DFT results

Formula; Space group; Method; Result
(115) Ba2Rh5B4 surface; Fddd; r²SCAN; E_surf 1.2 J m-2
Rh(111) with a surface layer of Rh3In (T = 220 °C, strain = −2%); -; PBE; "mean d-band energy -1.93 eV; min. ΔEex with the 2nd layer 1.04 eV; CO adsorption energy E_ads -1.64 eV; ν(C–O) of atop CO 2014 cm^-1; CO surface coverage 0.50 ML"